compound  space group  method  energy of mixing ΔE_mix (reference states: MgO and ZnO, both in space group Fm-3m) [meV per atom]
ordered Mg0.75Zn0.25O  Pm-3m, #221  rigid-ion Morse (force field)  2.529
ordered Mg0.5Zn0.5O  P4/mmm, #123  PBEsol+D3(BJ)  -7.326